Compound & Space group & Theory & Result \\
\hline
triclinic Rb$_{7}$Th$_{2}$P$_{6}$Se$_{21}$ & P$\bar{1}$ & r2SCAN+rVV10 & energy above hull 0.0 meV/atom; cohesive energy 3.65 eV/atom; density 4.39 g/cm³; formation energy with spin-orbit coupling -0.971 eV/atom \\
triclinic K$_{3}$Ag$_{2}$HP$_{4}$O$_{14}$ & P$\bar{1}$ & r²SCAN & energy above hull 2 meV/atom; cohesive energy 4.66 eV/atom; density 3.22 g/cm³ \\